{"formula": "nitrogen on the oxygen site with added fluorine near the interface of a-SiO₂ on a-InGaZnO₄", "case": "depth in a-InGaZnO₄ = 1.3 Å, relative to interface 1", "xc": "DFT-r2SCAN", "remark": "one site in one model; includes a wider rearrangement of the stack; a lower state of another sort isn't counted; an unsure charge correction; its depth differs with its charge; not checked against measurements", "passivation reaction energy referenced to F₂ molecules, with the Fermi level at mid-gap of amorphous InGaZnO₄ (negative = exothermic) [eV]": -3.88, "ΔE of the reaction defect + HF → passivated defect + 1/2 H₂ at EF = midgap of amorphous InGaZnO₄ (ΔE < 0 exothermic) [eV]": -1.06}
{"formula": "V_O + F near the interface of m-HfO₂(001) on amorphous SiO₂", "case": "0.5 Å inside the m-HfO₂ layer, measured from interface 2", "xc": "HISS", "remark": "one site in one model; includes a wider rearrangement of the stack; not checked against measurements", "passivation reaction energy (negative if exothermic) exchanging atoms with F2 molecules (Fermi level at mid-gap of monoclinic HfO2) [eV]": -5.37, "passivation reaction energy (negative if exothermic) from HF, releasing 1/2 H2 (Fermi level at mid-gap of monoclinic HfO2) [eV]": -2.33}
{"formula": "V_O–F pair near the SiO₂/GaN heterointerface on the polar faces", "case": "amorphous SiO₂ on GaN(0001) (Ga face), interface no. 1, 1.2 Å from the interface into the SiO₂", "xc": "HISS", "remark": "one site in one model; not checked against measurements", "E_pass (vs. F₂ molecules, EF at GaN midgap, exothermic if negative) [eV]": -4.92, "ΔE_pass for HF → 1/2 H₂ passivation (exothermic < 0), EF at midgap of GaN [eV]": -1.88}